compound & space group & method & result \\
\hline
monoclinic Zn$_{2}$AgMg$_{8}$ & C2/m & r2SCAN meta-GGA & volume 19.9 Å³ per atom \\
monoclinic W$_{2}$Nd$_{2}$O$_{9}$ & P2$_{1}$/c & r2SCAN meta-GGA & mean Bader charge (Nd) 2.31 e; mean Bader charge (W) 3.11 e; mean Bader charge (O) -1.20 e \\
orthorhombic Ru$_{6}$MgSc$_{5}$ & Immm & r2SCAN meta-GGA & wavelength (dip in reflectance) 560 nm; reflectance (dip in reflectance) 27 % \\
Hf2Zn2Sn & Cmmm & r2SCAN meta-GGA & elastic constant (C44) 46.7 GPa; elastic constant (C55) 85.4 GPa; elastic constant (C66) 86.3 GPa \\
monoclinic Mo$_{5}$Ta$_{2}$Ti$_{5}$ & C2/m & r2SCAN meta-GGA & colour CIELAB (L*) 81; colour CIELAB (a*) 1; colour CIELAB (b*) 2; colour CIELAB (C*) 3 \\
monoclinic In$_{2}$AgPo$_{3}$I & Cm & r²SCAN+rVV10 shifted to the HSE06 gap & theoretical onset above band gap 0.21 eV; onset of direct absorption at 10 per μm 1.83 eV; direct absorption at 589 nm 18 per μm; efficiency of an ideal solar cell 0.5 μm thick by direct absorption 16.4 % \\
trigonal V$_{2}$O$_{2}$CN$_{2}$ & P$\bar{3}$m1 & r²SCAN shifted to the HSE06 gap & onset of direct absorption at 1 per μm 3.29 eV; theoretical onset above band gap 0.46 eV; onset of direct absorption at 10 per μm 3.49 eV; direct absorption at 589 nm 0.00 per μm; efficiency of an ideal solar cell 0.5 μm thick by direct absorption 2.0 % \\
orthorhombic Ga$_{2}$IrSc & Cmcm & r2SCAN meta-GGA & mean Bader basin volume (Sc) 11.2 Å³; mean Bader basin volume (Ir) 24.2 Å³; mean Bader basin volume (Ga) 15.7 Å³ \\
tetragonal Pt$_{4}$Pd$_{4}$Mn & I4/mmm & r2SCAN meta-GGA & interband ε2 (3 eV) 16; interband ε2 (5 eV) 4.7 \\
monoclinic Zn$_{2}$Ba$_{3}$Sb$_{2}$As$_{2}$ & C2/m & HSE06 hybrid DFT & theoretical band gap 0.00 eV \\
YCu3Te3 & R-3 & r2SCAN meta-GGA & elastic constant (C15) -2.8 GPa \\
monoclinic In$_{2}$ZnAg$_{2}$S$_{5}$ & Cm & r2SCAN meta-GGA & mean Bader charge (Ag) 0.42 e; mean Bader charge (Zn) 0.97 e; mean Bader charge (In) 1.35 e; mean Bader charge (S) -0.90 e \\
CrMn2Pd9 & P4/mmm & r2SCAN meta-GGA & mean Bader basin volume (Cr) 10.7 Å³; mean Bader basin volume (Mn) 10.8 Å³; mean Bader basin volume (Pd) 16.2 Å³ \\
tetragonal Ag$_{4}$PtPd$_{5}$ & P4/mmm & r2SCAN meta-GGA & magnetisation 0.068 T; spin polarisation at Fermi level -32 % \\
orthorhombic VPO$_{4}$ & Pnma & r²SCAN+U & distance to the next valence band of its spin 0.00 eV \\
tetragonal FeK$_{4}$Se$_{4}$ & P4$_{2}$/nmc & r²SCAN+rVV10 & states at the Fermi level per eV per atom of its element (Fe 3d) 0.48; states at the Fermi level per eV per atom of its element (Se 4p) 0.75 \\